Calculated properties

* ordered ZnSnP1.5As0.5 (C2): GGA-PBEsol average distance d_avg from P to the 4 nearest atoms 2.443 Å
* AlGa4PN3Sb (Cm): r²SCAN average distance d_avg from P to the 4 nearest atoms 2.308 Å, average distance d_avg from N to the 4 nearest atoms 2.014 Å
* Zn2SnSiAs2P2 (P1): HSE average distance d_avg from P to the 4 nearest atoms 2.393 Å
* B6As3PSb2 (P1): r²SCAN average distance d_avg from P to the 4 nearest atoms 1.995 Å
* AlGa3SbP2N (Pmm2): r²SCAN average distance d_avg from P to the 4 nearest atoms 2.360 Å
* B6AsP3Sb2 (P1): r²SCAN average distance d_avg from P to the 4 nearest atoms 1.992 Å
* B2AsP (Cm): r²SCAN average distance d_avg from P to the 4 nearest atoms 1.986 Å, average distance d_avg from As to the 4 nearest atoms 2.050 Å